Computed values

- TlGaF4 [C2/c]: r²SCAN r2SCAN electronic dielectric constant 2.94